Computed values

an adatom of Si on free-standing monolayer 1T-SnS2; r2SCAN+rVV10+SOC (remark: the adatom has sunk in, nearly as a split interstitial; the same atoms are lower as another defect; such values missed their lab check); transition level ε(2-/-) measured from the VBM: 2.62 eV; transition level ε(2-/-) measured down from the CBM: -0.67 eV; position of the -1/-2 defect transition level relative to E$_{vac}$: -4.49 eV
decomposition of *CHNH to *CH and *NH over ScSi(010) terminated by both Sc and Si (lattice constants c < a < b); harmonic transition-state theory on RPBE//rev-vdW-DF2; 200 °C forward rate constant, log10(k/s⁻¹): 1.4; 300 °C forward rate constant, log10(k/s⁻¹): 3.5; 400 °C forward rate constant, log10(k/s⁻¹): 5.0; log10 of the reverse rate coefficient in s⁻¹ per surface site at 300 °C, for unit coverages of the reacting species: 1.6
AlI$_{3}$ adsorbed on (110)-oriented, Al/Ni-terminated NiAl after prior adsorption of 8.5 CO per nm², slab cell with a surface area of 0.94 nm²; rev-vdW-DF2 (remark: this method missed its lab check on clean surfaces; it may split as it lands; it binds differently on the clean surface); change in adsorption energy relative to the clean surface (positive = weaker binding): 1.53 eV
amorphous In-Zn oxide (In:Zn = 1:1), Zn atom (bonded to 4 O; 2.43 Å from the defect) at interstitial H (charge -1; as a hydroxyl; nearest metals Zn at 2.4 Å, Zn at 2.5 Å, Zn at 2.6 Å, Zn at 2.8 Å and In at 3.3 Å); r2SCAN meta-GGA (remark: such values missed their lab check; a learned potential made the glass; it may ionize in a larger cell; metals trap two of the electrons, and in HSE06 such forms are almost never as stable as charge +1); ⁶⁷Zn quadrupole coupling C_Q (eQV_zz/h): -27.6 MHz; η (EFG): 0.63
near-interfacial V_Ge center in a GeO$_{2}$-on-Ge(001) stack, 0.1 Å into the amorphous GeO2 from interface 2, at a site bonded to 1 Ge + 3 O, Fermi level at the VBM of Ge, against Ge; HSE06 hybrid DFT (remark: one site in one model; the defect moves or rebonds away from this site; not checked against measurements); defect formation energy in charge state -1: 2.52 eV; defect formation energy in charge state -2: 2.94 eV
W-site Mn next to a Se-site O in an unsupported 2H-WSe$_{2}$ monolayer; r2SCAN+rVV10; most stable charge state for E$_{F}$ at midgap: 0.00 e
clean Si$_{0.5}$Ge$_{0.5}$(100)-p(2×2) with buckled dimers, surface Si atom (bonded to Si and 2 Ge, and to Cl of the adsorbate; 0.4 Å below the adsorbate-free surface's top heavy atom) beside reacted TiCl4 (split into Cl3Ti (on Ge and Si) and Cl (on Si)), surface coverage 0.82 nm⁻²; HSE06 ΔSCF on r2SCAN+rVV10 geometries (remark: its lab check passed, but had no case like this; one random arrangement of the alloy; other products may be lower); Si 2p3/2 binding energy (referenced to the vacuum level of the adsorbate-free surface, calibrated to one measured line): 104.79 eV; E$_{B}$(Si 2p3/2) − E$_{B}$(substrate Si 2p3/2): 0.56 eV
the reaction AlCl3* → AlCl2* + Cl* on Al-terminated RuAl(100) precovered with 1.9 chd per nm², 1.61 nm² cell, chd: 1,3-cyclohexadiene; harmonic transition-state theory on rev-vdW-DF2 (remark: this method missed its lab check on clean surfaces' barriers; the saddle has no imaginary mode on a rigid slab; may be too fast, as any rise to the separated fragments isn't counted); 200 °C forward rate constant, log10(k/s⁻¹): 6.6; 300 °C forward rate constant, log10(k/s⁻¹): 7.7; 400 °C forward rate constant, log10(k/s⁻¹): 8.5; log₁₀ of the reaction probability per gas-surface collision at 300 °C, without blocking by the layer: 0.0
H/Si(100)-(2×1) with H-Si-Si-H dimers, etch step Br2(g) → Br (on a further Si and a further Si) + Br (on a further Si), with the surface's Si-Si parted (the first reaction of Br2 near the Si-Si back bond of (*Si)2SiBr2; once the site has reacted with 1 HBr), A$_{cell}$ = 1.18 nm²; r2SCAN+rVV10; zero-point energy correction to the barrier relative to the adsorbed reactant: 0.00 eV; zero-point energy correction to the TS energy with respect to the isolated reactants: 0.01 eV; vibrational zero-point correction to ΔE$_{ads}$ of the unreacted molecule: 0.01 eV; ΔE$_{ZPE}$ for forming the product from the separated reactants: 0.03 eV
bare zinc-blende ZnS(110), Hf atom (bonded to 4 Cl, and to 2 S and Zn of the surface) of intact adsorbed HfCl4, coverage 0.82 per nm²; HSE06 ΔSCF on r2SCAN+rVV10 geometries (remark: its lab check passed, but had no case like this; its calibration, in a metal, may not carry over; less sure, as electrons probably drifted into a level that the hole pulls down; less sure for a transition metal in a compound); Hf 4f7/2 binding energy (referenced to the vacuum level of the adsorbate-free surface, calibrated to one measured line): 22.80 eV
Ta at the Σ9 (114)[1-10] symmetric tilt grain boundary in fcc Cu, solute in place of Cu, solute density per area 3.69 nm⁻²; LAK + Landauer transport (remark: the same calculation in r2SCAN missed its lab check on pure metals' clean boundaries; a lower structure may exist; may not be converged); excess specific resistance relative to the clean boundary: 0.383 fΩ m²; Sharvin-corrected specific resistance: 0.506 fΩ m²; mean probability of electron backscattering at the interface: 36.4 %; areal Landauer conductance: 0.7190 ×10¹⁵ S/m²
clean InP(111)A-2×2, reaction SiH4(g) → SiH3* + H* (dissociative adsorption; SiH3 goes to the P atom and H to the In atom) at two bonded surface atoms (bare In and bare P), 1.80 nm² cell; r2SCAN+rVV10; Bader charge of reacting In (TS): 0.93 e; Bader charge of reacting P (TS): -0.95 e; Bader charge of reacting Si (TS): 2.60 e; Bader charge of reacting H (TS): -0.60 e